monoclinic ZrO2 (P21/c), Al on Zr's site next to Ta on Zr's site, charge +1, spin 1/2, about C1 symmetry, nucleus: Zr with 7 O at 2.04 to 2.31 Å, 2.31 Å from the atom with the most spin
functional: PBEsol on HSE06 geometries
remark: a lower, rearranged state exists
quadrupolar coupling constant of ⁹¹Zr: -33.1 MHz
Voronoi spin population of the atom: -0.012 electrons

H-covered Ge(100)-(2×1) at 1 ML (one H per dimer atom), reaction Ge-H* + SiH2(NEt2)2 → Ge-SiH2(NEt2)* + HNEt2 (ligand exchange on a hydrogen-ended surface), 1.28 nm² surface cell
functional: r2SCAN+rVV10
d(Si-Ge) of the new bond, product: 2.40 Å